[r²SCAN] Ba2Ag2Te3 in R-3m, neutral Ba vacancy: M_tot(with vacancy) − M_tot(pristine) = 0.00 Bohr magnetons
[r²SCAN] MgHf3N in Cmcm, No. 63: modulus of rigidity (G) = 78 GPa, tensile modulus = 193 GPa